DFT results

Within transition-state theory on PBE0-D3(BJ), the gas-phase reaction ZrCp(NMe2)3 + HF → ZrCpF(NMe2)2 + HNMe2 (remark: not checked against measurements; the reactants first form a complex; the barrier from the reactants' complex may be much higher) is found to have a log10 of the rate per molecule in s⁻¹ under 100 Pa of the co-reactant (300 °C) of 6.7 and a log10 of the rate per molecule in s⁻¹ under 100 Pa of the co-reactant (400 °C) of 6.0.

Within rev-vdW-DF2, inward diffusion of F at the Al-terminated θ-CuAl2(001) surface (1.4 F atoms/nm², from its most stable site on the surface to that up to 2.15 Å deep) (remark: not checked against measurements; not fully relaxed; run without spin, though it may be magnetic) is found to have a rate prefactor (300 °C) of 2.8e+12 s⁻¹.

a pair of neutral Ne and Mn atoms in vacuum (lowest electronic state found, classical scattering by the repulsive part of the potential, Mn striking Ne at rest, by laboratory energy) was studied in scalar-relativistic r²SCAN (remark: not checked against measurements), where its nuclear stopping cross section (at 372 eV) equals 377 eV Å², its nuclear stopping cross section (at 1117 eV) equals 604 eV Å², its nuclear stopping cross section (at 3722 eV) equals 960 eV Å² and its nuclear stopping cross section (at 11167 eV) equals 1300 eV Å².

Within ωB97M-V//ωB97X-D3(BJ), the gas-phase dissociation Mo(cod)(CO)2⁻ → Mo(CO)2⁻ + cod (cod: 1,5-cyclooctadiene) (remark: not checked against measurements) is found to have a dissociation energy at 0 K of 2.81 eV.

the reaction Ru(PhEt)(chd)* → Ru(cyclo[C(CH2CH2)CHCHCHCHCH])(chd)* + H* on Ru(10-15) (PhEt: ethylbenzene, chd: 1,3-cyclohexadiene) was studied in harmonic transition-state theory on RPBE//rev-vdW-DF2, where its log10 of the reaction probability per collision from the gas (300 °C) equals 0.0.

vapor-phase SiCl2 insertion into a bond of BBr3 producing BBr2SiBrCl2 was studied in ωB97M-V//ωB97X-D3(BJ) (remark: this method missed its lab check on activation energies), where its activation enthalpy at 298 K (from separated reactants, singlet path) equals -2.2 kJ/mol.

the H-transfer step from adsorbed CHCH(CH)O to the Ir(211) surface, CHCH(CH)O* → CHCH(C)O* + H* was studied in r²SCAN+rVV10//rev-vdW-DF2 (remark: the same calculation in rev-vdW-DF2 missed its lab check), where its activation barrier from the adsorbed reactant equals 0.79 eV.

Within ωB97M-V//ωB97X-D3(BJ), the gas-phase dissociation Ta(NEt)F3⁻ → Ta(NEt)F2 + F⁻ (remark: not checked against measurements) is found to have a dissociation energy at 0 K of 3.78 eV.

Within HSE06 hybrid DFT, an O vacancy near the interface of HfO2/SiO2 on Si(001) (3.5 Å into the amorphous HfO2 from interface 2, the first interface of SiO2 with HfO2, at a site bonded to 3 Hf, Fermi level at the VBM of Si, against O2 molecules) (remark: one site in one model; not checked against measurements) is found to have a formation energy (charge 0) of 6.48 eV.

S substituting for C at the (0001) triple Shockley-type stacking fault, (5,3) in Zhdanov notation, in SiC [P63mc] (4H polytype, Zhdanov numbers counted towards the Si face, charge 0, relative to its hexagonal site in the bulk) was studied in r²SCAN (VASP) (remark: not checked against measurements; the charge may not stay on the guest; a lower structure may be missing), where its site energy (0.9 Å from the fault's middle towards the cation face, in cubic stacking) equals -0.403 eV, its site energy (1.6 Å from the fault's middle towards the anion face, in cubic stacking) equals -0.726 eV, its site energy (3.5 Å from the fault's middle towards the cation face, in hexagonal stacking) equals -0.330 eV, its site energy (4.1 Å from the fault's middle towards the anion face, in cubic stacking) equals -0.818 eV and its site energy (13.5 Å from the fault's middle towards the cation face, in cubic stacking) equals 0.069 eV.

Within HSE06 on r²SCAN geometries, an O atom (bonded to 2 In and 1 Zn at 1.93 to 2.11 Å) in In-Zn-O in the amorphous phase (In:Zn at. ratio 1:1) (defect-free, quenched sample 3) (remark: such values missed their lab check; a learned potential made the glass) is found to have a quadrupole coupling C_Q of ¹⁷O of 4.54 MHz.

Within rev-vdW-DF2, the band of the wag of CH2 bonded to two C (one mode per cell) at the reacting site after the step Si-H* + Si(nPr)(OMe)3 → Si-Si(nPr)(OMe)2* + MeOH on H/Si(100)-(2×1) at 1 ML coverage (one H on each dimerized Si) (1.2 nm² cell) (remark: not checked against measurements; the product may have lower forms) is found to have an infrared intensity (per cell, field normal to the surface) of 1.8 km/mol.

Within DD-RSH-CAM, the point defect Sn_Se in gamma-InSe (on the 3a site with 3 In neighbours at a mean 2.65 Å) is found to have a zero phonon line (hole capture at charge -1) of 0.86 eV, a relaxation energy (hole capture at charge -1) of 0.20 eV, a mean phonon energy (hole capture at charge -1) of 12 meV, a lower bound on the Huang Rhys factor (hole capture at charge -1) of 15.8, a classical barrier to nonradiative capture (hole capture at charge -1) of 0.57 eV and an emission peak if radiative (hole capture at charge -1) of 0.67 eV.

An O atom (neighbours Ga at 1.86 Å (which has 4 O), Zn at 1.99 Å (4 O), Zn at 2.03 Å (4 O), In at 2.34 Å (6 O); 2.31 Å from the defect) at interstitial H (charge 0; as H on metal; nearest metals Zn at 1.7 Å, In at 1.9 Å, Ga at 2.8 Å, Zn at 2.8 Å and In at 2.9 Å) in InGaZnO4 with an amorphous structure was studied in LAK on r²SCAN geometries (remark: a learned potential made the glass; the structure isn't a minimum in HSE06; this form is never the stable one in HSE06), where its net s spin on the atom (in its PAW sphere) equals 0.005 electrons and its net p spin on the atom (in its PAW sphere) equals 0.128 electrons.

the bond-breaking step that turns adsorbed Si3H8 into adsorbed SiH3SiH2SiH2 plus hydrogen adatom on Ni/Si-terminated NiSi(111) was studied in harmonic transition-state theory on RPBE//rev-vdW-DF2, where its log10 of the backward rate constant in s⁻¹ (300 °C, per site at unit coverages) equals 2.7 and its log10 of the reaction probability per collision from the gas (300 °C) equals -8.1.

Within r²SCAN+rVV10, a β-Si3N4(10-10) slab, initially clean, following replacement of nitrogen by fluorine (3.0 N nm⁻², 3 F for each) (1.32 nm² cell) (remark: a rebuilt layer, which a real surface needn't reach; from a provisional projection) is found to have a mean F-Si ICOHP (added F bonded to 1 Si) of -9.01 eV and a mean F-Si bond order ICOBI (added F bonded to 1 Si) of 0.67.

the electron-attachment-induced fragmentation of vapor-phase GeF2(NH2)2 into GeF(NH2)2⁻ and neutral F was studied in CCSD(T)//ωB97X-D3(BJ) (remark: not checked against measurements), where its thermochemical threshold energy at 0 K equals 3.51 eV.

Within PBEsol (partly with r²SCAN force constants) + T-matrix and Boltzmann transport, the point defect Se_P in ZB InP (charge +1, no free-carrier scattering, 1e20 defects/cm³) (remark: the same calculation in r2SCAN missed its lab check on dopants that give free carriers) is found to have a mean phonon-defect scattering rate from the mass change alone (0.5 THz) of 0.011 ns⁻¹, a mean phonon-defect scattering rate from the mass change alone (1 THz) of 0.27 ns⁻¹, a mean phonon-defect scattering rate from the mass change alone (1.5 THz) of 4.2 ns⁻¹, a mean phonon-defect scattering rate from the mass change alone (2 THz) of 5.4 ns⁻¹ and a mean phonon-defect scattering rate from the mass change alone (3 THz) of 0.71 ns⁻¹.

Within scalar-relativistic r²SCAN, a pair of neutral Cl and Mo atoms in vacuum (lowest electronic state found, the interaction energy over the bare nuclei's repulsion) (remark: not checked against measurements) is found to have a screening function (0.6 Å apart) of 0.0442, a screening function (0.7 Å apart) of 0.0317, a screening function (0.8 Å apart) of 0.0228, a screening function (0.9 Å apart) of 0.0161, a screening function (1 Å apart) of 0.0112 and a screening function (1.1 Å apart) of 0.00794.

The reaction N-H* + Ru(acac)2(CO)2 → N-Ru(acac)(CO)2* + Hacac (Ru(acac)2(CO)2 = bis(acetylacetonato)dicarbonylruthenium) on AlN(0001) with 0.75 ML NH2 + 0.25 ML NH3 on the surface Al atoms (1.00 nm² cell, gas at 10 Pa) was studied in transition-state theory on ωB97M-V//r²SCAN+rVV10 (remark: r2SCAN+rVV10 missed its lab check on sticking probabilities; a higher saddle may lie on the way; crowded by its periodic images; no saddle was found; the polar slab has an unscreened field), where its log10 of the net rate per site in s⁻¹, ignoring competing reactions (150 °C) equals -8.9, its log10 of the net rate per site in s⁻¹, ignoring competing reactions (250 °C) equals -6.8, its log10 of the net rate per site in s⁻¹, ignoring competing reactions (350 °C) equals -5.6 and its log10 of the net rate per site in s⁻¹, ignoring competing reactions (450 °C) equals -4.9.

Within r2SCAN meta-GGA, a Zn atom (bonded to 5 O; to 4 O without the defect; 3.90 Å from the defect) at an O vacancy holding one H (charge -1; as H on metal; the missing O was bonded to 1 In, 2 Ga and 1 Zn; nearest metals Zn at 1.8 Å, In at 2.2 Å, Ga at 2.4 Å, Ga at 3.1 Å and Zn at 3.4 Å) in amorphous In-Ga-Zn-O (In:Ga:Zn = 1:2:1) (remark: not checked against measurements; a learned potential made the glass; it may ionize in a larger cell; metals trap two of the electrons, and in HSE06 such forms are almost never as stable as charge +1; without the cell's charged background, about 0.2 eV higher per unit of positive charge; with the core hole its sign may differ) is found to have an initial-state Zn 1s binding-energy shift (relative to its element's mean in the defect-free film) of 0.00 eV and an initial-state Zn 1s binding-energy shift (relative to the same atom without the defect) of -0.41 eV.

Within r²SCAN + Boltzmann transport, fcc copper (111) surface with one adsorbed tantalum atom per cell (89 Å² surface cell) (remark: this method missed its lab check; a lower electronic state was found but not used) is found to have a diffuseness 1 - p of electron scattering (share of drift momentum lost, 0 if specular) of 0.731, an added resistivity times thickness per surface of a thick film of 8.53 μΩ cm nm, a diffuse-scattering cross-section per defect of 47.2 Å² and a rise in resistivity times thickness over the clean surface's, scaled to one defect per nm² of 5.50 μΩ cm nm.

t-phase HfO2 (P42/nmc) with 12.5% Yb (cation-site basis) and 3.12% compensating O vacancies (O-site basis) (stress-free, one quasi-random Hf28Yb4O62 cell) was studied in HSE06 on r²SCAN+rVV10 geometries (remark: the same calculation in r2SCAN+rVV10 missed its lab check; the tetragonal cell is distorted, and is tetragonal only on average), where its energy relative to the polar Pca21 phase equals -7.6 meV per formula unit.

Within scalar-relativistic LDA, a pair of neutral Na and Lu atoms in vacuum (lowest electronic state found, relative to the separate atoms) (remark: not checked against measurements) is found to have an interaction energy (2 Å apart) of 2.326 eV, an interaction energy (2.2 Å apart) of 1.209 eV, an interaction energy (2.4 Å apart) of 0.591 eV, an interaction energy (2.6 Å apart) of 0.054 eV, an interaction energy (2.8 Å apart) of -0.274 eV and an interaction energy (3 Å apart) of -0.505 eV.

Within PBEsol + non-self-consistent spin-orbit coupling on rescaled r²SCAN geometries, a freestanding 1.8-nm-thick (112)-oriented thin film of TaAs [I41md] (16 atomic layers, unlike faces with the top one Ta-terminated, 300 K, current along [11-1]) (remark: not checked against measurements; functionals differ widely on its moments; run without spin, though it may be magnetic) is found to have a ballistic conductance per width (Fermi level shifted by -0.2 eV) of 2.68 G₀/nm, a ballistic conductance per width (Fermi level shifted by -0.1 eV) of 3.69 G₀/nm, a ballistic conductance per width (Fermi level shifted by +0.1 eV) of 3.07 G₀/nm and a ballistic conductance per width (Fermi level shifted by +0.2 eV) of 2.72 G₀/nm.

The reaction Ru(C6H6)(chd) → C12H13Ru* + H* (by C-H scission; Ru(C6H6)(chd) = (benzene)(1,3-cyclohexadiene)ruthenium) on bare Co(0001) (0.84 nm² cell) was studied in optB88-vdW//r²SCAN+rVV10 (remark: not checked against measurements), where its reaction energy (from the separated reactants to the adsorbed products) equals -1.18 eV.

Ti on Mo's site beside O on S's site in free-standing monolayer 2H-MoS2 was studied in dielectric-dependent range-separated hybrid r²SCAN (remark: such values missed their lab check), where its transition level above valence band (+1/0) equals 0.24 eV, its transition level below conduction band (+1/0) equals 2.51 eV, its transition level relative to the vacuum level (+1/0) equals -6.41 eV, its transition level above valence band (0/-1) equals 1.22 eV, its transition level below conduction band (0/-1) equals 1.53 eV and its transition level relative to the vacuum level (0/-1) equals -5.44 eV.

Within r2SCAN meta-GGA, the point defect Au_Ti in anatase TiO2 [I41/amd] is found to have a distance from the Au atom to its nearest neighbour, O (charge -3) of 1.97 Å and a displacement of the Au atom from the lattice site (charge -3) of 1.13 Å.

Within r²SCAN+rVV10, the reaction BH3(g) → BH2* + H* (dissociative adsorption) at neighbouring atoms of two dimers in one row (bare Ge and bare Ge) on clean Si(001)-(2×1) (2.36 nm² cell) is found to have a zero-point correction to the activation barrier (from the adsorbed state) of -0.07 eV, a zero-point correction to the transition-state energy (relative to the separated reactants) of 0.02 eV, a zero-point correction to the adsorption energy before reaction of 0.08 eV and a zero-point correction to the reaction energy (from the separated reactants to the product) of 0.06 eV.

Within HSE06 on r²SCAN+rVV10 geometries, monoclinic (P21/c) HfO2 with Mn on 3.12% of the cation sites and compensating vacancies on 1.56% of the O sites (stress-free, one quasi-random Hf31MnO63 cell) (remark: not checked against measurements) is found to have an energy relative to the polar Pca21 phase of -69.7 meV per formula unit.

The reaction Al* + 3 F* + PMe3(g) → Al vacancy + AlF3(PMe3)(g) at a top Al atom (originally bonded to 3 F and 3 O) on (0001) surface of fluorinated α-Al2O3, 10.2 F atoms/nm² (in a rebuilt form of the surface, 1.37 nm² cell) was studied in r²SCAN+rVV10 (remark: not checked against measurements; the starting site has a lower form; the surface has many rebuilt forms, and lower ones may exist), where its overall reaction energy per atom removed equals 3.05 eV.

gaseous Al(EtCp)Me2 (name: (ethylcyclopentadienyl)dimethylaluminium) was studied in ωB97M-V without VV10//ωB97X-D3(BJ), where its dipole moment equals 1.34 D.